Simulation summary

PBEsol predicts that the band of the antisymmetric Si-O stretch of O bonded to two Si (one mode per cell) at the reacting site before the step O-SiMe3* + AlCl3 → O-AlCl2* + SiMe3Cl (earlier: SiMe3(NMe2) binds at O-H and loses NMe2 as HNMe2) on α-cristobalite SiO2(101) with 4.9 single silanols per nm² (1.6 nm² cell) (remark: not checked against measurements) has an integrated IR absorption intensity per cell, polarised along the surface normal of 400 km/mol.